A Zn atom (neighbours O at 1.85, 1.93 and 2.02 Å; H at 1.86 Å; nearest metal Zn at 2.84 Å; 1.86 Å from the defect) at an O vacancy holding one H (charge +1; as H on metal; the missing O was bonded to 1 In and 3 Zn; nearest metals In at 1.8 Å, Zn at 2.1 Å, Zn at 2.3 Å, Zn at 3.1 Å and Zn at 3.3 Å) in amorphous In-Zn oxide (In:Zn = 1:1) was studied in r2SCAN (remark: not checked against measurements; a learned potential made the glass; includes a lasting rearrangement of the glass; without the cell's charged background, about 0.2 eV higher per unit of positive charge; with the core hole its sign may differ), where its Zn 1s BE shift (initial state only) vs. mean Zn BE of the defect-free film equals 0.59 eV and its ΔEB(Zn 1s, initial state) with respect to the same site in the defect-free cell equals 0.54 eV. The Mg_Si-B_Si complex in 4H-SiC (kk configuration on Si sites, total magnetic moment 1 μ_B for q = -2 and 0 μ_B for q = -3, metastable configuration for q = -3) was studied in DD-r2SCAN (remark: the pair isn't bound at some charges; such values missed their lab check), where its PL band width W(0 K) for electron capture by the -2 state equals 0.46 eV and its full width at half maximum of the emission band at 0 K for hole capture at charge -3 equals 0.43 eV. An Al atom (bonded to 4 O at 1.73 to 1.83 Å; 2.3 Å from the defect's centre; 2.1 Å into the amorphous Al2O3 from the interface at the Ga face (0001) of GaN) at an O vacancy with added 2 H (charge +4; 1.7 Å into the amorphous Al2O3 from the interface at the Ga face (0001) of GaN) in a stack of Al2O3 on GaN(0001) was studied in PBEsol ΔSCF on HSE06 geometries (remark: atoms' shifts narrowly missed their lab check; one small model of the interface; the glass has partly ordered; includes a wider rearrangement of the stack; the passivant doesn't stay bonded at the defect; the frozen core made Al's shifts 12% off in test molecules), where its Al 2p core-electron binding energy shift (ΔCEBE), zeroed at the interior average of the amorphous Al₂O₃ film without the defect equals 1.71 eV, its aluminum 2p chemical shift excluding final-state screening, referred to the average photoemission line inside the amorphous Al₂O₃ film without the defect equals 1.79 eV and its Al 2p binding energy shift arising from final-state effects, relative to the average line inside the amorphous Al₂O₃ in the absence of the defect equals -0.08 eV. The Mg_Ti-Mg_Ti complex in rutile (TiO₂) (charge -1, spin 1/2, about C1 symmetry, nucleus: Ti with 6 O at 1.80 to 2.16 Å, 2.16 Å from the atom with the most spin) was studied in r2SCAN on HSE06 geometries (remark: this charge is never the stable one), where its nuclear quadrupole coupling constant CQ of ⁴⁷Ti equals -42.6 MHz and its atomic spin population (Voronoi partitioning) equals -0.008 electrons. Within r2SCAN on HSE06 geometries, the O_N-O_N complex in w-AlN (charge -1, spin 1/2, about C1 symmetry, nucleus: Al with 1 O at 1.91 Å and 3 N at 1.93 to 1.98 Å, with the most spin) (remark: this charge is never the stable one; the isotropic part lacks core polarization) is found to have an a_iso(²⁷Al) of 214 MHz and an axial part b of the aluminum-27 hyperfine interaction (A∥ = A_iso + 2b) of 15.6 MHz. Within r2SCAN+rVV10, the etch step *GaCl + HCl(g) → *GaCl-Cl + H (on 1 Sb) (HCl splitting its H-Cl bond; once the site has reacted with 1 HCl) on clean GaSb(110) surface (in-plane cell area of 1.58 nm²) (remark: the saddle covers only a later part of the step; so low a frequency is only rough) is found to have a lower bound for the imaginary wavenumber at the transition state of 184 1/cm. Within r2SCAN+rVV10, rock-salt SrO with 2 Mg for Sr in 16 formula units (one quasi-random cell, stress-free, space group Cm) (remark: not checked against measurements) is found to have an effective coordination number (ECN) of strontium of 5.9, a greatest distance of any Sr atom from its ideal site of 0.11 Å and a greatest distance of any O atom from its ideal site of 0.33 Å. Within r2SCAN, an O atom (bonded to 4 In; 3.81 Å from the defect) at an O vacancy holding one H (charge +1; as H on metal; the missing O was bonded to 1 In, 1 Ga and 1 Zn; nearest metals Ga at 1.9 Å, Zn at 2.2 Å, Zn at 2.7 Å, In at 3.0 Å and Ga at 3.7 Å) in amorphous In-Ga-Zn oxide (In:Ga:Zn = 2:1:2) (remark: such values missed their lab check; a learned potential made the glass) is found to have a ¹⁷O quadrupolar coupling constant C_Q of -3.14 MHz and a quadrupolar asymmetry parameter ηQ of 0.31. the ligand redistribution TiH₂Br₂(g) + SiH₄(g) → TiH₃Br(g) + SiH₃Br(g) was studied in collision-limit rate theory on ωB97M-V//ωB97X-D3(BJ) (remark: not checked against measurements; no saddle was found, and the real rate may be far lower; the pair may lose H2 instead), where its upper bound on log10(k∞/cm³ molecule⁻¹ s⁻¹) at 100 °C equals -25.3, its upper bound on log10(k∞/cm³ molecule⁻¹ s⁻¹) at 200 °C equals -21.7, its upper bound on log10(k∞/cm³ molecule⁻¹ s⁻¹) at 300 °C equals -19.4 and its upper bound on log10(k∞/cm³ molecule⁻¹ s⁻¹) at 400 °C equals -17.8. Within r2SCAN+rVV10, the reaction Si-N + CH3OH → Si-OCH3 + H-N of one molecule with one Si-N bond in a-SiBCN (8 at.% H, Si₂₈B₂₄N₅₄C₈H₁₀ supercell) (TS for attack on Si at one typical site: 1.78 Å bond, Si with 4 N neighbors, leaving N with 3 Si neighbors, angles to the bond 111° and 122°) (remark: the glass is a bond-switching model; other bonds change too) is found to have a net atomic charge on the attacked Si (Bader) of 3.07 e, a Bader charge q(N) of the leaving atom of -2.20 e, a QTAIM charge of the molecule's O atom of -1.36 e and a net Bader charge on the transferring H of 0.58 e. an As dangling bond (backed by three Ga) with added OH near the interface of HfO2 on GaAs(110) (1.1 Å into the GaAs from interface 2, the lower (110) face of GaAs against HfO2) was studied in HISS (remark: one site in one model; a lower structure may be missing; the passivant doesn't stay bonded at the defect; the defect moves or rebonds away from this site; its depth differs with its charge; the same calculation in HSE06 missed its lab check), where its Et − Ev (-1/-2), GaAs equals 0.49 eV. The recoil ejection of O from the surface of initially bare Ru(0001), then modified (added O: 7.9 per nm²) (kick along the outward normal to the O atom, which has 3 O-Ru bonds to the surface and is outermost, 0.76 nm² cell at 0 K) was studied in r2SCAN+rVV10 on r2SCAN geometries (remark: the same calculation in r2SCAN missed its lab check on differences between elements' cohesive energies), where its unrelaxed removal energy of neutral O (all atoms fixed) equals 5.62 eV.